CoNi4Si10 (C2/m) | PBEsol | DOS near EF (about ±0.4 eV) 0.234 states/eV per atom
HfZrO4 (HZO) (Cmmm) | DD-PBE0 | calculated direct gap Eg,dir 5.630 eV
SbTeO (I4/mmm) | SevenNet-l3i5 (machine-learned potential) | average volume per atom 22.1 Å3/atom
Mg2BeCd2HgS6 (Pm) | PBEsol | average volume per atom 22.1 Å3/atom
Ti4AlN4 (I4/m) | GFN1-xTB (tight binding) (remark: without LO-TO splitting) | highest phonon wavenumber at q = 0 (without LO–TO splitting) 467 cm^-1
LaFe (Cmcm), cell parameters taken from LaPd | HSE06 | DOS near EF (about ±0.2 eV) 0.779 states/eV per atom | near-EF spin polarization -6.32 % | largest local magnetic moment (spin contribution) 3.112 μB
RhNiAgIn3 (Amm2), biaxial ε∥ = +2%, (001) plane | SevenNet-0 (machine-learned potential) | average volume per atom 17.8 Å3/atom
Nb2Mo2Cr6CoNi (P2/m) | r2SCAN | crystallographic density Dx 8.596 g/cm³ | mean nearest-neighbour distance 2.471 Å | a 4.923 Å | lattice parameter b 4.693 Å | cell parameter along the c axis 6.765 Å | conventional-cell β 93.85 °
Mn3Pt5 (P4/mmm) | PET-OMat-S (machine-learned potential) (remark: not the ground state) | elastic stiffness c44 78.50 GPa | Poisson's ratio from the Hill-averaged bulk and shear moduli 0.321 | polycrystalline P-wave velocity 3.949 km/s | speed of sound (shear waves, polycrystal) 2.027 km/s | θD^el 273.8 K
Ta3SBr7 (Cm), uniaxial [010] strain of +3% | r2SCAN | calculated Eg 0.85 eV
Ca2CdH6 (I4/mmm) | LDA | average volume per atom 10.5 Å3/atom
Co2Al3 (I4/mmm) | r2SCAN | DOS near EF (about ±0.2 eV) 0.268 states/eV per atom | near-EF spin polarization 55.08 % | largest local magnetic moment (spin contribution) 0.741 μB
NiZnC4N4 (P42/mcm), under 3 GPa | PBEsol | average volume per atom 16.1 Å3/atom
Ta2NbW2Mo4 (C2/m) | r2SCAN | formation enthalpy -0.14 eV atom⁻¹
TaW4MoAs6 (P3m1) | PBEsol+DMFT | maximum PM-phase persistent d-shell moment 0.194 μB | largest instantaneous d-electron local moment 1.805 μB | mass enhancement factor 1.023
In4AlP2Sb3 (C2), applied [001]–[010] shear of +1.8% | PBEsol | total energy per atom referenced to zero strain 1.021 meV per atom | τ 0.627 GPa